Simulation summary

| Compound | Space group | Functional | Result |
|---|---|---|---|
| Hg2CdO2(SO4) | P-1 | r²SCAN | electron mass (at 5° from a) 0.36 m_e; electron mass (at 21° from [01−1]) 0.50 m_e; electron mass (at 19° from [1−1−1]) 0.76 m_e |
| Ti4Ga5Al | P4/m | r²SCAN | energy of formation -0.50 eV per atom |
| InSn2Bi | P4/mmm | r2SCAN+rVV10 | unscreened plasma energy of free electrons 7.76 eV; least unscreened plasma energy over polarisations 7.45 eV; plasmonic quality −ε1/ε2 at 633 nm 1.2; sunlight absorbed by an opaque piece 17 %; daylight through a 10 nm film 11 %; mean interband ε2 from 800 to 2500 nm 59 |
| K2BiNpS4 | P2/m | r2SCAN+rVV10 shifted to the HSE06 gap | refractive index at 589 nm (perpendicular to the ab plane) 2.49; refractive index at 589 nm (along a) 2.71; refractive index at 589 nm (along b) 2.95 |